First-principles data

When ordered HfGe₀.₅Si₀.₅ [#115] (spin-paired calculation) is calculated with r²SCAN, the density is 6.85 g/cm³ and the cohesive energy is 4.96 eV/atom.